Compound, Symmetry, Functional, Result
Fe3IBr7, P1, r²SCAN+U+rVV10, 3d orbital population per Fe atom (occupied states) 6.0; normalized first moment of the occupied Fe 3d projected density of states about the VBM -5.24 eV; 5p orbital population per I atom (occupied states) 5.2; normalized first moment of the occupied I 5p projected density of states about the VBM -2.13 eV; 4p orbital population per Br atom (occupied states) 5.5; normalized first moment of the occupied Br 4p projected density of states about the VBM -2.04 eV
Sc2InN, Cmcm, r2SCAN, 2p orbital population per N atom (occupied states) 4.2; centre of gravity of the occupied N 2p states with respect to the Fermi energy -4.26 eV
Ba3Ag2Ga4, C2/m, r2SCAN, 5p orbital population per Ba atom (occupied states) 6.0; centre of gravity of the occupied Ba 5p states with respect to the Fermi energy -13.87 eV; 4d orbital population per Ag atom (occupied states) 9.8; centre of gravity of the occupied Ag 4d states with respect to the Fermi energy -4.99 eV; 4s orbital population per Ga atom (occupied states) 1.4; centre of gravity of the occupied Ga 4s states with respect to the Fermi energy -6.09 eV
Sr2Ir5Si4, Fmmm, r2SCAN, 5d orbital population per Ir atom (occupied states) 8.2; centre of gravity of the occupied Ir 5d states with respect to the Fermi energy -3.36 eV; 3p orbital population per Si atom (occupied states) 2.8; centre of gravity of the occupied Si 3p states with respect to the Fermi energy -4.48 eV
La3Ni2Sn4, C2/m, r2SCAN, 5s orbital population per Sn atom (occupied states) 1.4; centre of gravity of the occupied Sn 5s states with respect to the Fermi energy -7.37 eV; 5p orbital population per Sn atom (occupied states) 2.9; centre of gravity of the occupied Sn 5p states with respect to the Fermi energy -2.15 eV
Rb2TaI8, C2/m, r²SCAN+rVV10, 4p orbital population per Rb atom (occupied states) 6.0; centre of gravity of the occupied Rb 4p states with respect to the Fermi energy -11.50 eV; 5d orbital population per Ta atom (occupied states) 3.6; 5p orbital population per I atom (occupied states) 5.3; centre of gravity of the occupied I 5p states with respect to the Fermi energy -2.79 eV
LaNiRh2B, P4/mmm, r2SCAN, 5d orbital population per La atom (occupied states) 2.2; centre of gravity of the occupied La 5d states with respect to the Fermi energy -3.37 eV; 4f orbital population per La atom (occupied states) 0.3; centre of gravity of the occupied La 4f states with respect to the Fermi energy -2.59 eV; 3d orbital population per Ni atom (occupied states) 8.8; centre of gravity of the occupied Ni 3d states with respect to the Fermi energy -2.16 eV
C14H15NO, P-1, r²SCAN+rVV10, 2p orbital population per C atom (occupied states) 2.8; normalized first moment of the occupied C 2p projected density of states about the VBM -5.08 eV; 1s orbital population per H atom (occupied states) 0.7; normalized first moment of the occupied H 1s projected density of states about the VBM -5.73 eV; 2p orbital population per O atom (occupied states) 4.0; normalized first moment of the occupied O 2p projected density of states about the VBM -5.35 eV
LiVCl3, C2/m, r²SCAN+U, 3d orbital population per V atom (occupied states) 3.6; normalized first moment of the occupied V 3d projected density of states about the VBM -0.80 eV; 3p orbital population per Cl atom (occupied states) 5.6; normalized first moment of the occupied Cl 3p projected density of states about the VBM -3.67 eV
SrCaZnSi3, Fmmm, r2SCAN, 3d orbital population per Zn atom (occupied states) 9.9; centre of gravity of the occupied Zn 3d states with respect to the Fermi energy -8.20 eV; 3p orbital population per Si atom (occupied states) 3.6; centre of gravity of the occupied Si 3p states with respect to the Fermi energy -3.49 eV
NiCrTe2, P21/c, r²SCAN+rVV10, 3d orbital population per Ni atom (occupied states) 8.9; centre of gravity of the occupied Ni 3d states with respect to the Fermi energy -2.12 eV; 3d orbital population per Cr atom (occupied states) 5.0; centre of gravity of the occupied Cr 3d states with respect to the Fermi energy -2.22 eV; 5s orbital population per Te atom (occupied states) 1.8; centre of gravity of the occupied Te 5s states with respect to the Fermi energy -11.71 eV
BiGeF7, P21, r2SCAN, 4p orbital population per Ge atom (occupied states) 0.7; normalized first moment of the occupied Ge 4p projected density of states about the VBM -4.58 eV; 2p orbital population per F atom (occupied states) 5.6; normalized first moment of the occupied F 2p projected density of states about the VBM -2.43 eV
CsLiPbBr4, P21/m, r²SCAN+rVV10, 5p orbital population per Cs atom (occupied states) 6.0; normalized first moment of the occupied Cs 5p projected density of states about the VBM -6.85 eV; 6s orbital population per Pb atom (occupied states) 2.0; normalized first moment of the occupied Pb 6s projected density of states about the VBM -6.36 eV; 6p orbital population per Pb atom (occupied states) 1.3; 4p orbital population per Br atom (occupied states) 5.6
HfTiRuRh, F-43m, r2SCAN, 4d orbital population per Rh atom (occupied states) 8.3; centre of gravity of the occupied Rh 4d states with respect to the Fermi energy -3.69 eV
Ra3EuTa2O9, P-3m1, r2SCAN, 2p orbital population per O atom (occupied states) 5.0; centre of gravity of the occupied O 2p states with respect to the Fermi energy -5.45 eV
Rb4SrU3O12, Im-3m, r2SCAN, 4p orbital population per Rb atom (occupied states) 5.9; normalized first moment of the occupied Rb 4p projected density of states about the VBM -9.08 eV; 6d orbital population per U atom (occupied states) 1.8; normalized first moment of the occupied U 6d projected density of states about the VBM -2.94 eV; 5f orbital population per U atom (occupied states) 2.5; normalized first moment of the occupied U 5f projected density of states about the VBM -1.76 eV
Zr2MnGa2, P4/mbm, r2SCAN, 4d orbital population per Zr atom (occupied states) 3.1; centre of gravity of the occupied Zr 4d states with respect to the Fermi energy -1.84 eV; 3d orbital population per Mn atom (occupied states) 5.4; centre of gravity of the occupied Mn 3d states with respect to the Fermi energy -3.15 eV; 4s orbital population per Ga atom (occupied states) 1.1; centre of gravity of the occupied Ga 4s states with respect to the Fermi energy -6.87 eV
BaSr2TeO6, P21/c, r2SCAN, 5p orbital population per Ba atom (occupied states) 5.8; normalized first moment of the occupied Ba 5p projected density of states about the VBM -10.74 eV; 5s orbital population per Te atom (occupied states) 0.7; normalized first moment of the occupied Te 5s projected density of states about the VBM -8.59 eV; 5p orbital population per Te atom (occupied states) 1.2; normalized first moment of the occupied Te 5p projected density of states about the VBM -4.60 eV
Tm2Re3Si5, P4/mnc, r2SCAN, 5d orbital population per Tm atom (occupied states) 2.3; centre of gravity of the occupied Tm 5d states with respect to the Fermi energy -3.19 eV; 5d orbital population per Re atom (occupied states) 6.3; centre of gravity of the occupied Re 5d states with respect to the Fermi energy -2.92 eV; 3p orbital population per Si atom (occupied states) 2.8; centre of gravity of the occupied Si 3p states with respect to the Fermi energy -4.23 eV
Pa2NiC2, I4/mmm, r2SCAN, 6d orbital population per Pa atom (occupied states) 2.8; 5f orbital population per Pa atom (occupied states) 1.5; centre of gravity of the occupied Pa 5f states with respect to the Fermi energy -1.75 eV; 3d orbital population per Ni atom (occupied states) 8.7; centre of gravity of the occupied Ni 3d states with respect to the Fermi energy -2.36 eV; 2p orbital population per C atom (occupied states) 3.0
BiAlO3, P4mm, r2SCAN, 6s orbital population per Bi atom (occupied states) 1.8; normalized first moment of the occupied Bi 6s projected density of states about the VBM -8.72 eV; 6p orbital population per Bi atom (occupied states) 1.3; normalized first moment of the occupied Bi 6p projected density of states about the VBM -4.09 eV; 3p orbital population per Al atom (occupied states) 0.7; normalized first moment of the occupied Al 3p projected density of states about the VBM -4.76 eV
Bi4Po2O9Br2, P4mm, r²SCAN+rVV10, 6s orbital population per Bi atom (occupied states) 1.8; normalized first moment of the occupied Bi 6s projected density of states about the VBM -8.02 eV; 6p orbital population per Bi atom (occupied states) 1.3; normalized first moment of the occupied Bi 6p projected density of states about the VBM -3.40 eV; 6p orbital population per Po atom (occupied states) 1.8; normalized first moment of the occupied Po 6p projected density of states about the VBM -4.23 eV
CsRbNaAs, P-3m1, r²SCAN+rVV10, 4p orbital population per As atom (occupied states) 4.8; normalized first moment of the occupied As 4p projected density of states about the VBM -0.36 eV
K2Cu2IrO6, R-3m, r²SCAN+U, 3p orbital population per K atom (occupied states) 6.0; centre of gravity of the occupied K 3p states with respect to the Fermi energy -12.73 eV; 3d orbital population per Cu atom (occupied states) 9.4; centre of gravity of the occupied Cu 3d states with respect to the Fermi energy -3.23 eV; 5d orbital population per Ir atom (occupied states) 6.0; centre of gravity of the occupied Ir 5d states with respect to the Fermi energy -5.24 eV
Sc4Cu3Ga16, P4/mmm, r2SCAN, 4p orbital population per Ga atom (occupied states) 2.2; centre of gravity of the occupied Ga 4p states with respect to the Fermi energy -4.16 eV
Ti4CoIr3, I4/mmm, r2SCAN, 3d orbital population per Ti atom (occupied states) 2.9; centre of gravity of the occupied Ti 3d states with respect to the Fermi energy -3.03 eV; 3d orbital population per Co atom (occupied states) 7.7; centre of gravity of the occupied Co 3d states with respect to the Fermi energy -2.82 eV; 5d orbital population per Ir atom (occupied states) 8.0; centre of gravity of the occupied Ir 5d states with respect to the Fermi energy -4.05 eV
BaSr2Ga2Sn2, Immm, r2SCAN, 5p orbital population per Ba atom (occupied states) 6.0; centre of gravity of the occupied Ba 5p states with respect to the Fermi energy -13.71 eV; 4s orbital population per Ga atom (occupied states) 1.2; centre of gravity of the occupied Ga 4s states with respect to the Fermi energy -6.55 eV; 4p orbital population per Ga atom (occupied states) 2.6; centre of gravity of the occupied Ga 4p states with respect to the Fermi energy -2.46 eV
Ba2SnS4, Pna21, r²SCAN+rVV10, 5p orbital population per Ba atom (occupied states) 6.0; normalized first moment of the occupied Ba 5p projected density of states about the VBM -11.85 eV; 5s orbital population per Sn atom (occupied states) 1.1; normalized first moment of the occupied Sn 5s projected density of states about the VBM -8.07 eV; 5p orbital population per Sn atom (occupied states) 2.1; 3p orbital population per S atom (occupied states) 5.1
Cs6Au3HBr2, C2/m, r²SCAN+rVV10, 4p orbital population per Br atom (occupied states) 5.8; normalized first moment of the occupied Br 4p projected density of states about the VBM -2.20 eV
La2Pd3Ge, Fmmm, r2SCAN, 5d orbital population per La atom (occupied states) 1.9; centre of gravity of the occupied La 5d states with respect to the Fermi energy -2.32 eV; 4f orbital population per La atom (occupied states) 0.2; centre of gravity of the occupied La 4f states with respect to the Fermi energy -1.87 eV; 4d orbital population per Pd atom (occupied states) 9.3; centre of gravity of the occupied Pd 4d states with respect to the Fermi energy -3.02 eV
NaTiSnCl6, C2/c, r²SCAN+U+rVV10, 3d orbital population per Ti atom (occupied states) 2.4; normalized first moment of the occupied Ti 3d projected density of states about the VBM -2.51 eV; 5s orbital population per Sn atom (occupied states) 1.9; normalized first moment of the occupied Sn 5s projected density of states about the VBM -5.00 eV; 5p orbital population per Sn atom (occupied states) 1.2; 3p orbital population per Cl atom (occupied states) 5.5
CdTe, Pbca, r²SCAN+rVV10, 4d orbital population per Cd atom (occupied states) 10; normalized first moment of the occupied Cd 4d projected density of states about the VBM -8.39 eV; 5s orbital population per Te atom (occupied states) 1.9; normalized first moment of the occupied Te 5s projected density of states about the VBM -10.77 eV; 5p orbital population per Te atom (occupied states) 5.1; normalized first moment of the occupied Te 5p projected density of states about the VBM -1.98 eV